Calculated properties

Compound  Symmetry  Theory  Remark  Energy relative to the hcp structure [meV/atom]
cubic cobalt metal  Fm-3m  WC  doubtful: it includes the strain energy of another functional's geometry  22.25
Ti  Im-3m  DFT-r2SCAN  doubtful: it includes the strain energy of another functional's geometry  140.3
bcc metallic silver  -  EAM (force field)  -  31.96
fcc scandium  -  SCAN  doubtful: it includes the strain energy of another functional's geometry  60.48